Simulation summary

Q: What does LAK on r²SCAN geometries give for an In atom (with a share of the trapped electrons; neighbours O at 2.19, 2.20, 2.23, 2.24 and 2.28 Å; nearest metal Ga at 2.95 Å; 1.85 Å from the defect) at an O vacancy (charge 0; the missing O was bonded to 3 In and 1 Ga; nearest metals Ga at 1.4 Å, In at 1.9 Å, In at 2.2 Å, In at 2.6 Å and Ga at 3.4 Å) in amorphous InGaZnO4 (a-InGaZnO4) (remark: such values missed their lab check, which had only other elements; a learned potential made the glass; the sign means little, as η is near 1)?
A: The C_Q (e²qQ/h) of ¹¹⁵In is 76 MHz and the ηQ is 0.99.